Within r2SCAN+rVV10, the added Ga atom (originally bonded to 6 F) carrying 3 Br (the surface has 3 F fewer) on GaF3(01-12) with one added GaF3 unit (2.01 nm² cell) is found to have a Bader net atomic charge (NAC) of Ga of 1.70 e, a summed ligand Bader charge of -1.30 e, an outward shift of the Ga atom of 0.44 Å, a shortest Ga–surface bond length of 1.90 Å and a no. of Ga-surface bonds left of 2.
Within r2SCAN+rVV10, a top Ga atom (originally bonded to 3 O) carrying 3 Cl and 2 PEt3 (the surface has 3 H on its O atoms) on adsorbate-free β-Ga<sub>2</sub>O<sub>3</sub>(010) (1.37 nm² slab cell) (remark: a state may be metastable; crowded by its periodic images; the surface is metastable, as it has a lower form) is found to have a Bader net atomic charge (NAC) of Ga of 1.41 e, a summed ligand Bader charge of -1.21 e, an outward shift of the Ga atom of 2.55 Å, a shortest Ga–surface bond length of 1.94 Å and a no. of Ga-surface bonds left of 1.